Simulation summary

We ran r2SCAN+rVV10 on AuLiF4 (I4/mcm) and found that its net moment is 0.00 μB per atom.
We ran r2SCAN+U on CsMnO2(OH) (Cmcm) and found that its net moment is 0.00 μB per atom.
We ran PBE on AlPtSc (Pnma) and found that its net moment is 0.00 μB per atom.
We ran r2SCAN+rVV10 on HfAg2Tl2Se4 (C2/m) and found that its net moment is 0.00 μB per atom.
We ran r2SCAN on Zn3NiCa6 (Immm) and found that its net moment is 0.00 μB per atom.
When RbI2Br (Pnma) is calculated with r2SCAN+rVV10, the net moment is 0.00 μB per atom.
We ran r2SCAN on CoMnLaGe2 (P4/nmm) and found that its net moment is 0.00 μB per atom.
We ran r2SCAN+rVV10 on Cs3CuO3 (P63/m) and found that its net moment is 0.00 μB per atom.
When Re3BC (Cmcm) is calculated with r2SCAN, the net moment is 0.00 μB per atom.
When MnZn2O3 (Cm) is calculated with r2SCAN+U, the net moment is 0.00 μB per atom.
When ScLiSi2O6 (C2/c) is calculated with PBE, the net moment is 0.00 μB per atom.
We ran r2SCAN+rVV10 on ZrLi2I6 (P-31m) and found that its net moment is 0.00 μB per atom.
We ran r2SCAN on Cr2WSbO8 (P2) and found that its net moment is 0.00 μB per atom.
When orthorhombic perovskite TiFeO3 is calculated with r2SCAN+U, the net moment is 0.00 μB per atom.
When KBaBi2O6 (Fm-3m) is calculated with PBE, the net moment is 0.00 μB per atom.
When CoLiS2 (I-42d) is calculated with r2SCAN, the net moment is 0.03 μB per atom.
We ran r2SCAN on LaNa3I6 (R3) and found that its net moment is 0.00 μB per atom.
We ran PBE on TiK2OS2 (Cc) and found that its net moment is 0.00 μB per atom.
We ran r2SCAN on V2O5 (Cmm2) and found that its net moment is 0.00 μB per atom.
When MnBa3O4 (R-3c) is calculated with r2SCAN+rVV10, the net moment is 0.00 μB per atom.
When Cs2KSb (F-43m) is calculated with r2SCAN+rVV10, the net moment is 0.00 μB per atom.
When LaNiAs (P213) is calculated with r2SCAN, the net moment is 0.00 μB per atom.
When Nb2Ba3S8 (R-3m) is calculated with PBE, the net moment is 0.00 μB per atom.
When RbScTiO4 (P-1) is calculated with r2SCAN+rVV10, the net moment is 0.00 μB per atom.
We ran PBE on KH3 (Cmcm) and found that its net moment is 0.00 μB per atom.
We ran r2SCAN on TlZr3 (Pm-3n) and found that its net moment is 0.00 μB per atom.
We ran r2SCAN on V3OsBe3 (P6mm) and found that its net moment is 0.24 μB per atom.
When AgAs2O6 (P3112) is calculated with r2SCAN, the net moment is 0.00 μB per atom.
When YbPb2F6 (P-62m) is calculated with r2SCAN (remark: the magnetic order is undecided), the net moment is 0.04 μB per atom.
We ran r2SCAN+rVV10 on InCsI2 (Pmma) and found that its net moment is 0.00 μB per atom.
We ran r2SCAN+rVV10 on Pt2CuLaSe4 (P42/mmc) and found that its net moment is 0.00 μB per atom.
When Cs2KLaCl6 (Fm-3m) is calculated with r2SCAN0, the net moment is 0.00 μB per atom.